Computed values

DD-PBE0 on HSE06 geometries predicts that Sc substituting for La in hexagonal La2O3 (P-3m1) (charge -1, spin 1/2, about Cs symmetry, nucleus: La with 7 O at 2.33 to 2.77 Å, 6.73 Å from the atom with the most spin, mean of 2 alike) (remark: the cell is far too small for this state) has a N↑ − N↓ in the atom's Voronoi cell of 0.004 electrons.
DD-PBE0 on HSE06 geometries predicts that Si on Hf's site next to Ta on Hf's site in monoclinic HfO2 (P21/c) (charge 0, spin 1/2, about C1 symmetry, nucleus: Si with 3 O at 1.67 to 1.70 Å, part of the defect and with the most spin) has a N↑ − N↓ in the atom's Voronoi cell of 0.601 electrons.
DD-PBE0 on HSE06 geometries gives Au substituting for Si in 3C-CSi (F-43m) (3C polytype, charge -1, spin 1, about C3v symmetry, nucleus: Si with 4 C at 1.83 to 1.89 Å, 3.16 Å from the atom with the most spin, mean of 3 alike) (remark: the ground state is unsure) a N↑ − N↓ in the atom's Voronoi cell of 0.003 electrons.
PBEsol on HSE06 geometries predicts that Sr substituting for Zr adjacent to C substituting for O in monoclinic O2Zr (P2_1/c) (charge -1, spin 1/2, on the O site with 3 Zr at a mean 2.09 Å, about C1 symmetry, nucleus: Zr with 6 O at 2.04 to 2.32 Å and 1 C at 2.27 Å, 2.27 Å from the atom with the most spin) has a N↑ − N↓ in the atom's Voronoi cell of 0.022 electrons.
r2SCAN on HSE06 geometries gives Te substituting for As adjacent to antisite As on the Ga sublattice in AsGa (charge 0, spin 1/2, about C3v symmetry, nucleus: As with 4 Ga at 2.45 to 2.46 Å, 6.15 Å from the atom with the most spin, mean of 6 alike) a N↑ − N↓ in the atom's Voronoi cell of 0.006 electrons.
r2SCAN on HSE06 geometries predicts that vanadium in an interstitial position in zinc-blende GeSi (F-43m) (an ordered alloy, charge 0, spin 1/2, about C3v symmetry, nucleus: Si with 4 Ge at 2.40 Å, 9.93 Å from the atom with the most spin, mean of 3 alike) (remark: the ground state is unsure) has a N↑ − N↓ in the atom's Voronoi cell of 0.000 electrons.
r2SCAN on HSE06 geometries predicts that a substitutional S atom adjacent to a substitutional Mg atom in C (Fd-3m) (charge +1, spin 1/2, about C3v symmetry, nucleus: C with 4 C at 1.51 to 1.55 Å, 2.31 Å from the atom with the most spin, mean of 6 alike) has a N↑ − N↓ in the atom's Voronoi cell of 0.011 electrons.
HSE06 predicts that S on Si's site next to Se on Si's site in diamond cubic Si (Fd-3m) (charge +1, spin 1/2, about C3v symmetry, nucleus: Si with 4 Si at 2.35 to 2.36 Å, 3.86 Å from the atom with the most spin, mean of 3 alike) (remark: probably depends on the cell's size; sensitive to the k-mesh) has a N↑ − N↓ in the atom's Voronoi cell of 0.006 electrons and a net s-electron spin within the atom's projector augmented-wave sphere of 0.002 electrons.
r2SCAN on HSE06 geometries predicts that C on P's site next to C on P's site in zinc-blende InP (F-43m) (charge +1, spin 1/2, about Cs symmetry, nucleus: In with 3 P at 2.55 to 2.60 Å, with the most spin, mean of 2 alike) (remark: this charge is never the stable one) has a N↑ − N↓ in the atom's Voronoi cell of 0.169 electrons.
PBEsol on HSE06 geometries predicts that Ti substituting for Hf in hafnon (HfO4Si) (charge +1, spin 1/2, about C1 symmetry, nucleus: Ti with 7 O at 1.93 to 2.23 Å, part of the defect, 2.82 Å from the atom with the most spin) has a N↑ − N↓ in the atom's Voronoi cell of -0.005 electrons.
HSE06 gives N substituting for O adjacent to F substituting for O in HfO4Zr (Pc) (polar orthorhombic phase, Hf and Zr in alternate (001) planes, charge +1, spin 1/2, on the O site with 1 Hf and 2 Zr at a mean 2.11 Å and the O site with 2 Hf and 1 Zr at a mean 2.11 Å, about C1 symmetry, nucleus: F with 2 Zr at 2.14 to 2.29 Å and 1 Hf at 2.31 Å, part of the defect, 2.85 Å from the atom with the most spin) (remark: this charge is never the stable one) a N↑ − N↓ in the atom's Voronoi cell of -0.002 electrons.
PBEsol on HSE06 geometries gives Li substituting for Ga adjacent to F substituting for O in β-Ga2O3 (C2/m) (charge +1, spin 1, on the Ga site with 4 O at a mean 1.84 Å and the O site with 3 Ga at a mean 1.91 Å, about Cs symmetry, nucleus: Ga with 6 O at 1.93 to 2.07 Å, 2.01 Å from the atom with the most spin, mean of 2 alike) a N↑ − N↓ in the atom's Voronoi cell of -0.005 electrons.